DFT results

TiHfPb2O6 (space group P4/mmm), P = 6 GPa; SCAN; hole mass (harmonic mean over directions): 0.432 m_e
Ga7As6Sb (space group I-4m2), under biaxial strain of -1.6% in the (001) plane; DFT (PBEsol) (remark: doubtful: the gap is so narrow that the bands may be inverted); hole mass (harmonic mean over directions): 0.048 m_e